## amorphous HfO2 with 6.7×10¹⁴ OH/cm², reaction [C2H2N3]* + HfCp(NMe2)3 → NMe2* + [C2H2N3]Hf(C5H5)(NMe2)2* (HfCp(NMe2)3 = (cyclopentadienyl)tris(dimethylamido)hafnium) at a full inhibitor layer of 1,2,4-triazole (bound by triazole + OH* → C2H2N3* + H2O; 4.2 per nm²), 1.19 nm² supercell
rev-vdW-DF2//r²SCAN+rVV10 results
remark: not checked against measurements; an unconfirmed saddle; one patch of a glass that a learned potential made
transition-state level, with the zero of energy at the separated reactants: 1.20 eV
Ea from the adsorbed state: 2.00 eV

## bare tungsten(110), reaction MoCp2H2 → MoH(C5H5)2* + H* (MoCp2H2 = bis(cyclopentadienyl)dihydridomolybdenum) at a full inhibitor layer of aniline (bound by aniline → C6H6N* + ½ H2; 2.7 per nm²), less one molecule per cell,, 1.48 nm² supercell
rev-vdW-DF2//r²SCAN+rVV10 results
remark: not checked against measurements; from a constrained structure, not a true saddle
transition-state level, with the zero of energy at the separated reactants: -1.18 eV
Ea from the adsorbed state: 0.31 eV
ΔETS = ETS(with inhibitor) − ETS(without inhibitor), best site on each surface: 3.30 eV

## TiN(111), with a full layer of O in the places of the next N, and H on one O in three, carrying the product of O-H* + Ru(dmbd)(CO)3 → O-Ru(CO)3(dmbd·H)*, reaction Ru(CO)3(dmbd·H)* + H2 → RuH(CO)3(dmbd·H)* + H* (with that H on an atom that held the fragment), 0.93 nm² supercell
optB88-vdW//r²SCAN+rVV10 results
remark: not checked against measurements
transition-state level, with the zero of energy at the separated reactants: 0.09 eV
reaction energy to the adsorbed products, relative to the separated reactants: -0.26 eV